Calculated properties

## gas-phase dissociative ionization e⁻ + MoCl4(OMe) → MoCl4⁺ + OCH3 + 2 e⁻
CCSD(T)//ωB97X-D3(BJ) results
remark: not checked against measurements; some of this molecule's thresholds have a large triples correction
thermochemical onset at 0 K: 11.21 eV

## amorphous InGaZnO4 with 6.9 OH per nm², O atom (in C4H13N2OZr; bonded to H and Zr; accepting an H bond from O) of the adsorbed product of the step O-Zr(NMe2)3* + H2O → O-Zr(NMe2)2(OH)* + HNMe2 (earlier: Zr(NMe2)4 binds at O-H and loses NMe2 as HNMe2), coverage 0.86 per nm²
HSE06 ΔSCF on r2SCAN+rVV10 geometries results
remark: its lab check passed, but had no case like this; one small patch, and a learned potential made the glass; the surface is metastable, as it has a lower form; the product may have lower forms
binding energy Eb of the oxygen 1s level with respect to the vacuum level of the surface without adsorbates (calibrated to one measured line): 536.03 eV
binding energy offset of the oxygen 1s photoemission peak from the substrate's own peak: 1.50 eV

## bixbyite In2O3(111) fluorinated to 3.4 bridge-bonded F atoms nm⁻², surface In atom (bonded to 5 O, and to 2 O of the adsorbate; 1.5 Å below the adsorbate-free surface's top heavy atom) beside reacted hexafluoroacetylacetone (enol) (split into C5HF6O2 (on In) and H (on O)), coverage 0.56 per nm²
PBEsol ΔSCF on r2SCAN+rVV10 geometries results
remark: its lab check passed, but had no case like this; its calibration, in a metal, may not carry over; other products may be lower
binding energy Eb of the indium 3d5/2 level with respect to the vacuum level of the surface without adsorbates (calibrated to one measured line): 450.39 eV

## β-Ga2O3 [C2/m], carbon incorporated on the oxygen sublattice adjacent to iron incorporated on the gallium sublattice, in its lowest form at each charge
r²SCAN results
remark: the supercell may bias an open shell's anisotropy; not checked against measurements
P_min (q = -1, EF at VBM), lowest principal value of the elastic dipole tensor Pij (P > 0 for expansion): 4.0 eV
P2 (principal elastic dipole components ordered P1 ≤ P2 ≤ P3, positive = expansive), q = -1, EF = E_VBM: 8.6 eV
maximum eigenvalue of the elastic dipole tensor Pij for q = -1 and EF = E_VBM (positive = expansive): 10.6 eV